Relaxed structures from a DFT study of Ti on Hf's site near the interface of monoclinic HfO2(001) on amorphous SiO2

They can include metastable forms and reference structures, such as a clean host or a free molecule. Learned potentials proposed many of the starting structures, and made any amorphous part.

A periodic cell (Hf99O356Si78Ti, charge -1, net moment 1 μB), relaxed in HSE06:
534
Lattice="11.5873 11.5557 0 -11.3424 11.5557 0 0 0 26.6217" pbc="T T T"
O 0.497 4.046 0.046
O -0.988 1.817 0.103
O 1.004 6.685 0.117
O 7.958 8.847 0.114
O -3.545 8.868 0.119
O -8.025 11.329 0.083
O 3.448 11.288 0.089
O -0.841 13.382 0.108
O 0.658 15.627 0.057
O 3.004 20.196 0.086
O 2.904 8.549 0.167
O 1.307 18.286 0.21
O -5.167 15.671 0.299
O 6.279 15.704 0.314
O -1.847 5.298 0.521
O 0.62 9.263 0.494
O 2.911 13.83 0.519
O -8.577 13.859 0.516
O -1.699 16.85 0.531
O 0.716 20.86 0.508
O -3.885 11.833 0.612
O 7.569 11.797 0.638
O 5.623 6.925 0.675
Hf -5.776 11.434 0.672
Hf 5.675 11.389 0.692
O -6.008 7.025 0.759
Ti 3.805 6.837 0.866
Hf 3.675 18.339 0.949
Hf -1.441 9.004 0.956
Hf -1.337 20.57 0.975
Hf 0.77 2.237 1.216
Hf 0.913 13.77 1.227
Hf -3.706 4.492 1.253
Hf -3.592 16.051 1.253
Hf -2.218 12.347 1.409
Hf 9.238 12.344 1.41
Hf 4.853 14.744 1.395
Hf -6.647 14.801 1.386
Hf -9.059 10.106 1.546
Hf 0.14 5.591 1.567
Hf 2.405 10.041 1.564
Hf 0.256 17.136 1.587
Hf -4.642 8.01 1.679
Hf 6.844 7.986 1.687
O 3.656 4.956 1.785
O -10.157 11.867 1.776
O 1.319 11.856 1.78
O 8.424 14.24 1.82
O -3.02 14.252 1.822
O 3.741 16.457 1.759
O -5.622 9.745 1.883
O 5.836 9.705 1.879
O -0.86 7.348 1.999
O -0.706 18.905 2.008
O -1.343 10.693 2.398
O 10.125 10.692 2.398
O -5.873 13.023 2.365
O 5.594 13.004 2.367
O 0.909 3.768 2.537
O -3.737 6.172 2.466
O 1.036 15.324 2.543
O -3.571 17.723 2.491
O -8.182 8.36 2.563
O 3.274 8.374 2.638
O -0.651 1.747 2.74
O -2.853 8.671 2.723
O 8.63 8.667 2.725
O -0.518 13.298 2.741
O -7.617 10.972 2.782
O 3.863 10.967 2.776
O -5.034 15.589 2.828
O 6.422 15.576 2.832
O 1.802 17.825 2.824
O 1.576 6.265 2.88
O -1.17 5.105 3.221
O -7.811 14.415 3.215
O 3.668 14.407 3.23
O -1.001 16.671 3.237
O 1.22 9.727 3.266
O -3.204 12.115 3.281
O 8.266 12.114 3.292
O 1.37 21.295 3.268
O -5.584 7.591 3.492
O 5.876 7.569 3.475
Hf 2.65 4.663 3.636
Hf 0.341 11.546 3.645
Hf -11.127 11.563 3.649
Hf -1.968 6.965 3.702
Hf 4.817 9.336 3.743
Hf -6.631 9.359 3.74
Hf -4.202 13.85 3.676
Hf 7.272 13.851 3.691
Hf 2.745 16.171 3.694
Hf -1.843 18.519 3.713
Hf -7.371 12.626 4.016
Hf 4.095 12.602 4.026
Hf -0.596 3.369 4.146
Hf 1.778 7.92 4.131
Hf -2.797 10.299 4.093
Hf 8.666 10.301 4.101
Hf 1.893 19.491 4.126
Hf -5.15 5.698 4.171
Hf -0.483 14.902 4.157
Hf -5.027 17.248 4.179
O 2.06 12.343 4.413
O -9.406 12.352 4.406
O -2.607 3.036 4.515
O 4.332 5.383 4.512
O -4.812 10.037 4.456
O 6.659 10.022 4.46
O -2.486 14.595 4.511
O 4.443 16.95 4.481
O -0.252 7.57 4.571
O -0.11 19.117 4.57
O -0.924 10.559 5.048
O 10.546 10.557 5.046
O -5.481 12.877 5.033
O 5.986 12.872 5.037
O 1.306 3.652 5.099
O -3.254 5.935 5.12
O 1.43 15.195 5.103
O -3.12 17.487 5.129
O 3.658 8.248 5.194
O -7.824 8.256 5.157
O -0.309 1.47 5.335
O -7.087 10.726 5.347
O 4.376 10.723 5.348
O -0.186 13.025 5.34
O 2.079 6.096 5.432
O -2.519 8.392 5.378
O -4.734 15.335 5.389
O 6.727 15.337 5.388
O 2.19 17.634 5.416
O -2.383 19.94 5.377
O 1.364 8.983 5.92
O -3.185 11.305 5.922
O 8.283 11.301 5.927
O -7.744 13.61 5.896
O 3.72 13.603 5.902
O 1.488 20.533 5.918
O -0.966 4.395 5.954
O -5.51 6.601 6.049
O -0.841 15.937 5.96
O 5.966 6.604 6.055
Hf 1.596 1.755 6.269
Hf -2.978 4.06 6.338
Hf -0.609 8.623 6.334
Hf -5.182 10.968 6.286
Hf 6.283 10.96 6.286
Hf 1.72 13.293 6.28
Hf -2.858 15.613 6.343
Hf -0.484 20.18 6.339
Hf 3.934 6.361 6.382
Hf 4.052 17.918 6.371
Hf -8.357 9.665 6.738
Hf 3.107 9.653 6.747
Hf -1.438 11.975 6.706
Hf 10.031 11.981 6.705
Hf -6.025 14.312 6.713
Hf 5.441 14.308 6.713
Hf 0.783 5.068 6.772
Hf -3.763 7.353 6.785
Hf 0.897 16.622 6.784
Hf -3.637 18.905 6.792
O 2.14 11.448 7.046
O -9.327 11.455 7.039
O -4.75 9.13 7.103
O 6.723 9.127 7.111
O -2.369 13.793 7.136
O 9.096 13.796 7.135
O 4.489 16.092 7.14
O 4.38 4.538 7.159
O -0.146 6.859 7.237
O -0.026 18.413 7.237
O -0.587 10.283 7.646
O -0.462 21.84 7.642
O 1.655 3.36 7.713
O -5.134 12.61 7.657
O 6.332 12.607 7.657
O 1.775 14.913 7.713
O -2.894 5.66 7.77
O -7.465 7.964 7.765
O 4.002 7.961 7.787
O -2.767 17.213 7.775
O 0.105 1.296 7.947
O -6.679 10.524 7.93
O 4.79 10.52 7.932
O 2.453 5.916 8.048
O -2.109 8.194 8.036
O 0.228 12.847 7.951
O -4.316 15.182 7.996
O 7.146 15.183 7.992
O 2.574 17.475 8.04
O -1.981 19.751 8.039
O 2.006 9.301 8.511
O -2.518 11.637 8.518
O 8.952 11.64 8.518
O -7.064 13.986 8.537
O 4.405 13.989 8.537
O 2.132 20.862 8.505
O -0.309 4.708 8.614
O -0.184 16.264 8.62
O -4.801 7.037 8.679
O 6.67 7.035 8.686
Hf -5.796 8.809 8.933
Hf 5.671 8.808 8.939
Hf -10.375 11.12 8.866
Hf 1.089 11.113 8.871
Hf -3.43 13.428 8.898
Hf 8.035 13.43 8.896
Hf 3.326 4.209 8.973
Hf 3.447 15.764 8.967
Hf -1.227 6.511 9.059
Hf -1.109 18.068 9.066
Hf -6.638 12.155 9.281
Hf 4.828 12.153 9.28
Hf 0.161 2.899 9.367
Hf -4.362 5.208 9.428
Hf -2.085 9.833 9.354
Hf 9.38 9.838 9.354
Hf 0.283 14.449 9.37
Hf -4.239 16.761 9.434
Hf 2.614 19.114 9.446
Hf 2.494 7.554 9.454
O -4.072 9.536 9.73
O 7.397 9.535 9.735
O -8.634 11.814 9.666
O 2.832 11.812 9.666
O -1.826 2.44 9.87
O 0.53 7.103 9.926
O -1.703 13.993 9.872
O -6.243 16.448 9.87
O 5.219 16.451 9.86
O 0.652 18.661 9.922
O -0.209 10.133 10.203
O -0.086 21.692 10.198
O 2.02 3.181 10.308
O -4.755 12.399 10.254
O 6.711 12.399 10.252
O 2.143 14.736 10.304
O -2.503 5.379 10.396
O -7.041 7.739 10.388
O 4.429 7.738 10.4
O -2.379 16.931 10.398
O 0.468 0.994 10.546
O -6.325 10.229 10.512
O 5.142 10.229 10.514
O 0.59 12.546 10.548
O -4.004 14.846 10.533
O 7.46 14.849 10.528
O 2.837 5.601 10.641
O 2.956 17.155 10.633
O -1.769 7.911 10.735
O -1.646 19.464 10.738
O 2.112 8.833 11.111
O -2.495 10.951 11.137
O 8.972 10.953 11.138
O -7.023 13.179 11.067
O 4.442 13.177 11.065
O 2.233 20.39 11.105
O -0.212 3.875 11.252
O -0.089 15.425 11.254
O -4.749 6.123 11.518
Hf -9.02 12.767 11.521
Hf 2.447 12.764 11.52
O -4.623 17.677 11.525
Hf -2.247 3.629 11.58
Hf 4.714 5.925 11.627
Hf -4.402 10.456 11.6
Hf 7.065 10.456 11.602
Hf -2.124 15.181 11.583
Hf 4.834 17.481 11.619
Hf 0.116 8.248 11.71
Hf 0.239 19.804 11.708
Hf -0.708 11.53 11.829
Hf 10.758 11.533 11.826
Hf -5.212 13.755 11.792
Hf 6.254 13.756 11.788
Hf -7.614 9.467 11.894
Hf 3.854 9.464 11.897
Hf 1.555 4.592 12.03
Hf 1.678 16.146 12.025
O -8.443 11.141 12.345
O 3.023 11.14 12.346
Hf -3.051 7.031 12.382
O -3.937 8.759 12.379
O 7.53 8.761 12.384
Hf -2.928 18.588 12.389
O -6.331 15.412 12.494
O 5.133 15.412 12.487
O 1.463 6.87 12.575
O 1.585 18.425 12.569
O -0.448 9.835 12.711
O -0.323 21.393 12.707
O 2.542 2.89 12.847
O -1.708 13.2 12.8
O 9.759 13.204 12.796
O 2.664 14.445 12.842
O -4.141 12.227 12.878
O 7.326 12.228 12.876
O -7.462 7.71 12.997
O 4.004 7.711 13.004
O -3.727 14.625 13.04
O 7.737 14.627 13.036
O -2.116 4.942 13.087
O -6.01 10.506 13.085
O 5.457 10.506 13.086
O -1.992 16.498 13.086
O -0.98 7.067 13.181
O -10.654 12.205 13.154
O 0.809 12.204 13.156
O -0.855 18.624 13.184
O 3.289 5.389 13.273
O 3.411 16.944 13.267
Si -7.346 14.662 13.542
Si 4.119 14.662 13.536
Si 2.717 6.88 13.589
O -6.564 13.155 13.601
O 4.902 13.156 13.596
Si -3.096 13.258 13.643
Si 8.37 13.261 13.639
Si 2.839 18.435 13.584
O 0.472 4.776 13.654
O 0.598 16.332 13.651
Si -0.879 5.577 13.937
Si -0.754 17.131 13.935
Si -6.313 11.607 14.232
Si 5.153 11.61 14.23
O 1.6 9.818 14.271
O 1.721 21.37 14.267
O -3.391 6.927 14.367
O -3.266 18.483 14.373
Si -10.647 11.272 14.461
Si 0.819 11.275 14.467
O 2.304 7.402 15.067
O -0.682 11.009 15.07
O 10.78 11.008 15.059
O -7.546 11.056 15.074
O 3.92 11.06 15.075
O -7.448 15.071 15.057
O 4.013 15.066 15.051
O 2.423 18.954 15.062
O -3.151 13.235 15.267
O 8.317 13.239 15.264
O -5.211 11.803 15.385
O 6.255 11.808 15.381
O -1.056 5.37 15.539
Si 1.617 8.794 15.538
O -0.935 16.918 15.535
Si 1.735 20.346 15.534
O -2.497 9.096 15.577
O 8.963 9.099 15.583
O -9.84 11.949 15.717
O 1.627 11.956 15.718
Si -3.238 7.65 15.777
Si -3.111 19.204 15.785
O 0.074 8.639 15.965
Si -1.108 9.761 16.023
O 0.192 20.195 15.964
Si -0.988 21.321 16.018
Si -4.457 12.938 16.232
Si 7.01 12.944 16.227
Si -8.572 11.118 16.3
Si 2.895 11.125 16.301
O 6.777 7.836 16.441
O -4.695 7.853 16.425
O -5.349 14.289 16.442
O 6.119 14.296 16.435
Si -6.742 15.133 16.492
Si 4.724 15.137 16.483
O -9.007 9.588 16.675
O 2.46 9.595 16.678
O 4.768 5.15 16.793
O 4.886 16.714 16.77
O -2.443 6.868 16.984
O -2.303 18.428 16.987
Si -1.213 5.831 17.076
Si -1.081 17.381 17.072
O -1.219 10.306 17.523
O 10.25 10.324 17.513
O -7.821 14.514 17.51
O 3.651 14.523 17.509
O 0.144 6.554 17.576
O -7.945 11.87 17.57
O 3.525 11.878 17.569
O 0.286 18.093 17.562
O -6.889 7.704 17.664
O 4.571 7.705 17.655
O -4.136 12.327 17.692
O 7.327 12.332 17.688
Si -5.379 8.311 17.794
Si 6.079 8.311 17.798
Si 4.192 6.149 17.935
O -5.142 9.896 17.888
O 6.32 9.897 17.872
Si 4.324 17.7 17.93
O 2.612 5.998 18.123
O 2.748 17.543 18.141
O -1.446 4.667 18.224
O -1.319 16.218 18.218
Si -8.273 13.24 18.374
Si 3.199 13.249 18.373
O 1.497 1.708 18.704
Si -4.427 11.084 18.72
Si 7.033 11.083 18.707
O 1.627 13.274 18.705
Si 1.195 6.37 18.779
Si 1.323 17.917 18.777
Si -1.393 10.587 19.087
Si 10.066 10.59 19.078
O -4.81 7.685 19.19
O 6.629 7.703 19.21
O 5.109 17.202 19.247
O 4.956 5.67 19.271
O -2.991 10.697 19.378
O 8.468 10.693 19.366
O -0.596 11.937 19.447
O 10.858 11.937 19.458
O 1.323 7.723 19.63
O 1.444 19.277 19.619
Si -0.755 4.379 19.696
O 0.65 5.184 19.73
O -7.369 13.28 19.692
O 4.105 13.29 19.69
Si -0.636 15.932 19.693
O 0.767 16.742 19.735
Si 0.385 1.469 19.861
O -5.507 11.399 19.875
O 5.953 11.393 19.862
Si 0.514 13.026 19.859
O -0.596 20.946 19.932
O -0.441 2.836 20.006
O -0.71 9.397 19.952
O -0.316 14.391 20.008
Si -5.326 6.423 20.056
Si 6.116 6.439 20.078
O -4.088 5.445 20.328
O -3.982 17.016 20.33
Si 0.739 8.921 20.514
O -9.645 10.123 20.454
O 1.832 10.126 20.459
Si 0.85 20.473 20.499
Si -6.523 12.345 20.69
Si 4.951 12.35 20.683
O -1.677 4.865 20.934
O -1.569 16.415 20.923
O -10.155 12.551 21.207
O 1.317 12.554 21.205
O -6.019 6.819 21.474
O 5.438 6.827 21.504
O -5.519 13.28 21.522
O 5.971 13.279 21.504
Si -3.142 5.017 21.565
Si -9.265 11.232 21.589
Si 2.211 11.237 21.59
O -7.661 11.54 21.551
O 3.813 11.553 21.55
Si -3.033 16.572 21.557
O -6.134 15.762 21.992
O 5.348 15.75 21.99
O 0.681 20.025 22.048
O 0.584 8.476 22.065
O -3.61 15.153 22.149
O 7.871 15.154 22.163
Si -5.114 14.569 22.383
Si 6.371 14.557 22.381
Si 5.01 5.703 22.593
Si 5.146 17.255 22.564
O -3.186 6.203 22.688
O -3.055 17.749 22.69
O -9.745 10.596 23.02
O 1.74 10.608 23.025
O 3.526 5.822 23.139
O 3.654 17.371 23.104
Si 0.788 9.323 23.43
Si 0.872 20.877 23.409
O -5.477 5.848 23.849
O -5.306 14.048 23.909
O 6.174 14.016 23.901
O -5.341 17.387 23.862
O -0.565 21.355 23.942
Si -4.082 6.613 23.995
O -0.652 9.8 23.962
Si -3.95 18.157 23.998
O -4.36 8.173 24.265
O 7.122 8.163 24.264
O -1.196 12.239 24.33
O 10.257 12.239 24.325
O -0.259 2.977 24.411
O 1.692 4.644 24.36
O -0.101 14.524 24.422
O 1.83 16.216 24.362
O -3.16 10.393 24.488
O 8.284 10.401 24.493
Si 3.184 5.193 24.611
O 1.402 8.415 24.606
O -7.833 13.011 24.585
O 3.653 12.966 24.598
Si 3.338 16.716 24.561
O 1.46 19.954 24.595
O -0.783 5.485 24.748
Si -1.635 10.746 24.802
Si 9.811 10.752 24.798
O -0.626 17.04 24.763
Si -6.557 14.007 24.912
Si 4.925 13.97 24.907
O 4.26 15.429 24.924
O -7.213 15.466 24.976
Si 0.311 4.35 25.064
Si 0.457 15.896 25.072
Si -0.384 1.608 25.207
Si -0.243 13.151 25.213
O -3.338 6.006 25.298
Si -4.188 9.426 25.298
Si 7.282 9.408 25.304
O -3.184 17.57 25.3
O 3.361 6.254 25.734
O -5.512 10.231 25.699
O 5.951 10.192 25.72
O -10.223 12.635 25.673
O 1.256 12.617 25.681
O 3.573 17.759 25.711
Si -1.796 6.207 25.772
Si -1.65 17.758 25.78
O -1.407 7.733 25.983
Si 2.891 12.622 25.991
Si -8.587 12.661 25.98
O -1.192 19.263 26.011
Si 1.437 8.136 26.2
Si 1.507 19.765 26.194
O 9.978 10.749 26.413
O -1.474 10.758 26.418
O -6.158 13.381 26.37
O 5.333 13.374 26.375
